Computed values

r2SCAN meta-GGA run on orthorhombic ZnPbP8 (Cmcm), (010) slab finished: ionization energy = 4.24 eV
phonons at Γ and the response to a field (r2SCAN) run on monoclinic Cu2CdGeSe2S2 (C2) finished: static permittivity, as AMSET was given it = 12.5, polar phonon's effective energy = 25 meV
r2SCAN meta-GGA run on monoclinic Nb3Mo2ReAl2 (C2) finished: ratio of the second-greatest to the greatest of the three principal plasma energies = 0.99, share of sunlight that a flat surface absorbs = 39 %, transmittance of daylight through a film 10 nm thick = 17 %, plasmonic quality −ε1/ε2 at 633 nm = 0.00, reflectance at 633 nm = 57 %, contrast of the reflectance between polarisations at 633 nm = 3 points
r2SCAN meta-GGA run on hexagonal SrNd3Te4 (P6_3mc) (remark: 4f moments left out) finished: net magnetic moment = 0.00 μB/atom